t-Hf0.5Zr0.5O2:Mn (P42/nmc) with 6.25% Mn on the cation sublattice and 3.12% charge-compensating V_O on the O sublattice, fully relaxed, single Hf15Zr15Mn2O62 SQS by DFT-LDA (remark: not checked against measurements) → short lattice constant of the pseudocubic cell 5.021 Å, intermediate pseudocubic lattice parameter 5.024 Å, pseudocubic long-axis length 5.089 Å
*CNC(CH3)(O)NC → *CNC(CH3)NC + *O over Rh(111) by RPBE//rev-vdW-DF2 → intrinsic activation energy of the surface step, from the adsorbed reactant 0.33 eV